[DFT-PBEsol] Li4MgHg2Ge [R3m, no. 160]: K_0 = 42 GPa
[DFT-PBEsol] CoNiB2 [Amm2]: K_0 = 305 GPa
[DFT-PBEsol] AuCuSn8 [C222]: K_0 = 62 GPa
[DFT-PBE] In2PSb [R3m, no. 160]: K_0 = 45 GPa
[PET-OMAD-S (machine-learned potential)] MgCd5SSe2Te3 [Cm, no. 8]: K_0 = 45 GPa
[DFT-PBEsol] Rb2ZnNiCl6 [P-3m1]: K_0 = 19 GPa
[DFT-PBEsol] Lu4ScGaAl2O12 [R3]: K_0 = 183 GPa
[PET-OMat-S (machine-learned potential)] LuCuAuIn [F-43m, no. 216]: K_0 = 91 GPa
[GFN1-xTB (tight binding)] Ga2BAl3As6 [P31m, no. 157]: K_0 = 73 GPa
[DFT-PBEsol] elemental selenium [Pm-3m, no. 221]: K_0 = 82 GPa; vs measured: Se (P3121): bulk modulus = 7.9 GPa (298 K, isothermal, crystalline)
[DFT-r2SCAN] vacancy-ordered double perovskite cesium hexaiodoplatinate(IV): K_0 = 10 GPa
[MACE-MPA-0 (machine-learned potential)] L10 CuNi [P4/mmm]: K_0 = 152 GPa
[MACE-MPA-0 (machine-learned potential)] Si3C2Ge [Imm2, no. 44]: K_0 = 154 GPa
[PET-OMat-S (machine-learned potential)] Mn2CdSi [P4/mmm, no. 123]: K_0 = 115 GPa
[SevenNet-l3i5 (machine-learned potential)] HfTiV2O8 [Immm]: K_0 = 222 GPa
[PET-OMat-S (machine-learned potential)] Mg2HgZn2Te5 [R3m]: K_0 = 36 GPa